Simulation summary

formula; symmetry; system; method; remark; result
α-Al2O3; R-3c; Ta on Al's site, net spin 0 μB at charge +2 and 1 μB at charge +1; r2SCAN; "from an extrapolated curve; such barriers missed their lab check, and real ones can be far lower"; height of the crossing point above the initial-state minimum in the configuration coordinate diagram, electron capture at q = +2 1.17 eV
GaN; -; gallium-site magnesium neighboring gallium-site zinc, net spin 2 μB at charge 0 and 1 μB at charge -1; DD-r²SCAN; "from an extrapolated curve; such barriers missed their lab check, and real ones can be far lower"; "classical thermal barrier for hole capture from the 1D configuration-coordinate model, starting charge state -1 0.07 eV; Marcus-theory energy barrier to hole capture, initial charge -1 0.05 eV"
monoclinic HfO2; -; oxygen-site fluorine neighboring hafnium-site titanium, on the O site with 3 Hf neighbours at a mean 2.08 Å, net spin 0 μB at charge +1 and 1 μB at charge 0, in a metastable form at charge 0; HSE06; such barriers missed their lab check, and real ones can be far lower; "height of the crossing point above the initial-state minimum in the configuration coordinate diagram, electron capture at q = +1 0.36 eV; non-radiative electron-capture barrier by Marcus theory, starting from charge state +1 0.37 eV"
InGaZnO4; P2/m; Al on Zn's site next to a vacancy of Ga, with its cations ordered, net spin 1 μB at charge -1 and 0 μB at charge -2; HSE06; "one charge is never the lowest (negative U); the same atoms are lower as another defect; the carrier changes its orbital on the way; from an extrapolated curve; such barriers missed their lab check, and real ones can be far lower"; classical thermal barrier for hole capture from the 1D configuration-coordinate model, starting charge state -2 0.06 eV
4H-SiC; No. 186; silicon-site arsenic neighboring carbon-site phosphorus, on the hexagonal site of C and the quasi-cubic site of Si, net spin 0 μB at charge +2 and 1 μB at charge +1, in a metastable form at charge +2; HISS; "the same atoms are lower as another defect; one charge is never the lowest (negative U); the pair isn't bound at some charges; such barriers missed their lab check, and real ones can be far lower"; classical thermal barrier for hole capture from the 1D configuration-coordinate model, starting charge state +1 1.90 eV